Computed values

tetragonal ordered Hf₀.₂Zr₀.₈Ru (space group P4/mmm, no. 123)
functional: r²SCAN
permittivity at 633 nm (ε1): 5.0
permittivity at 633 nm (ε2): 24